Simulation summary

rhombohedral Ni3CoO6 (R-3, no. 148) by r2SCAN => largest atomic moment 1.26 μB, magnetisation 0.40 T, size of the spin polarisation at Fermi level 100 %, lead of parallel spins over the best other order 7 meV per magnetic atom
orthorhombic Nb3PN (Cmcm, no. 63) by r2SCAN => computed band gap 0.0 eV
CrSi2-type tantalum digermanide by r2SCAN => elongation of the equilibrium shape 1.12, flatness of the equilibrium shape 1, share of the equilibrium shape on its main form of face 49 %, mean surface energy of the equilibrium shape 1.49 J/m², formation energy of a 5 nm particle -0.011 eV per atom, sphericity of the equilibrium shape 0.96
ScZr2Co (Pnma), (012) surface, no spin by r2SCAN => surface energy 1.7 J/m2
(1 1 0)-oriented cubic Sr4Ir6O19 surface (I23, no. 197) by PBEsol => surface energy 1.2 J/m2
Zr4CO (Pnc2) by r2SCAN => formation energy -1.3 eV/atom
(1 0 0)-oriented cubic molybdenum hexafluoride surface by r²SCAN+rVV10 => surface energy 0.0 J/m2
MnSb2O6 (P-31m) by r²SCAN+U => formation energy -1.8 eV/atom
PrPd3Au2 (P6/mmm) by r2SCAN => bulk modulus 137 GPa
AlRu2O6 (P42/mnm), neutral O vacancy by r2SCAN => change of the net moment by a vacancy 0.27 μB
tetragonal barium hexafluorophosphate (P-4m2, no. 115) by r²SCAN+rVV10 => formation energy -3.2 eV/atom
La3Cu4Si4 (Immm), (121) surface, slab: large by r2SCAN => adsorption energy of H by r2SCAN -0.69 eV, adsorption energy of CO by r2SCAN -1.15 eV, adsorption energy of H less that of CO by r2SCAN 0.46 eV
(11-21)-oriented hexagonal LiBaAs surface (P-6m2, no. 187) by r²SCAN+rVV10 (remark: perhaps lowered by a distortion) => surface energy 0.8 J/m2
orthorhombic CdIn2GeN4 (Pmn21, no. 31) by derived from HSE06, and from the study of doping limits (r²SCAN, against HSE06's band edges) => span between the two doping limits 0.87 eV
rhombohedral ScInSe2 (R-3m, no. 166) by HSE06 => volume 26 Å³/atom
orthorhombic perovskite strontium stannate (Pnma, no. 62) by r²SCAN+rVV10 => net magnetic moment 0.0 μB/atom
tetragonal ScMgIr2 (P4/mmm, no. 123) by r2SCAN => net magnetic moment 0.0 μB/atom
HfTaN2 (P4/mmm), (100) surface by r²SCAN+rVV10 => work function 2.8 eV
monoclinic ordered K1.5Na0.5Se (P21/m, no. 11) by r²SCAN+rVV10 => binding energy of a hydrogen-like donor 85.1 meV, orbital radius of a hydrogen-like donor 11.4 Å, static permittivity that screens a point charge 7.9
monoclinic SiSeS (P21/c, no. 14) by r2SCAN => electronic permittivity by r2SCAN 4.85
AsS2 (C2), (40-7) surface by r²SCAN+rVV10 => surface energy 0.5 J/m2
HfTaC2 (R-3m), partner: TiN(001), face: (1 0 4) by r2SCAN => work of adhesion to TiN(001) by r2SCAN 2.99 J/m²
hexagonal Sb2Si3O9 (P63/m, no. 176) by HSE06 => computed band gap 5.5 eV
(1 1 1)-oriented C15 HfW2 surface by r2SCAN => surface energy 3.5 J/m2